Calculations on Al2AsPO8 (P222) with SevenNet-0+D3(BJ) (machine-learned potential) yield a heat of formation of -2.00 eV/atom.

With GGA-PBE, we obtain for ordered Ge₀.₃₇₅Si₀.₆₂₅ (P3m1) a heat of formation of 0.03 eV/atom.

With r2SCAN+rVV10, we obtain for PbHgS2 (P-6m2) a heat of formation of -0.21 eV/atom.

With GGA-PBEsol, we obtain for Cs2CuScCl6 (P-3m1) a heat of formation of -1.85 eV/atom.

Calculations on ordered Ga₀.₅Al₀.₅Sb₀.₇₅As₀.₂₅ (R3m) with PET-OMAD-S (machine-learned potential) yield a heat of formation of -0.15 eV/atom.

With r2SCAN meta-GGA, we obtain for Al₄As₃In₂N₃ (Cm) a heat of formation of -0.59 eV/atom.

Calculations on CoNi₆PtSi₄ (Pm) with MACE-MPA-0 (machine-learned potential) yield a heat of formation of -0.53 eV/atom.

With GGA-PBE, we obtain for Ca2Co2Ga (C2/c) a heat of formation of -0.11 eV/atom.

Calculations on In3GaSe3S (P3m1) with PBE+D3(BJ) yield a heat of formation of -0.52 eV/atom.

With GGA-PBEsol, we obtain for Mn₂NiPd (P4/mmm) (remark: doubtful: it includes the strain energy of another functional's geometry) a heat of formation of -0.18 eV/atom.

With r2SCAN meta-GGA, we obtain for nickel monoaluminide (NiAl) (P4/nmm) (remark: doubtful: it includes the strain energy of another functional's geometry) a heat of formation of -0.43 eV/atom. When NiAl (Pm-3m) is measured, the formation enthalpy is -117.6 kJ/mol (298 K).

With r2SCAN meta-GGA, we obtain for InAl5N5P (P3m1) (remark: doubtful: it includes the strain energy of another functional's geometry) a heat of formation of -1.17 eV/atom.

Calculations on In3Al2NSb4 (R3m) with GGA-PBE (remark: doubtful: it includes the strain energy of another functional's geometry) yield a heat of formation of 0.08 eV/atom.

With GGA-PBE, we obtain for Al₄NiRu (R3̄m) a heat of formation of -0.37 eV/atom.

With DFT-LDA, we obtain for Se₄SnZr (P2/m) (remark: doubtful: it includes the strain energy of another functional's geometry) a heat of formation of -0.78 eV/atom.

With optB88-vdW, we obtain for HfNbSi₂ (Immm) (remark: doubtful: it includes the strain energy of another functional's geometry) a heat of formation of -0.34 eV/atom.

Calculations on Ge₃Si₄Sn₅ (P3m1) with PET-OMat-S (machine-learned potential) yield a heat of formation of 0.13 eV/atom.

Calculations on GeNi₂PdSi₄ (Pm) with RPBE yield a heat of formation of -0.14 eV/atom.

Calculations on ordered NiS₀.₅Se₀.₅ (R3̄m) with MACE-MPA-0 (machine-learned potential) yield a heat of formation of -0.17 eV/atom.

Calculations on a sheet of LuNbN2Br2 with MACE-MPA-0 (machine-learned potential) yield a heat of formation of -1.44 eV/atom.

Calculations on BaCaAs (I4/mmm) with SevenNet-l3i5 (machine-learned potential) yield a heat of formation of -0.79 eV/atom.

Calculations on B1 indium(III) nitride with rev-vdW-DF2 yield a heat of formation of 0.15 eV/atom. Experimentally, InN (P63mc) has a formation enthalpy of -4.8 kcal/mol (298 K).

Calculations on Ge₂IrNi₇Si₆ (Pm) with r2SCAN meta-GGA yield a heat of formation of -0.45 eV/atom.

With optB88-vdW, we obtain for Ge2SbAsTe5 (P3m1) a heat of formation of -0.08 eV/atom.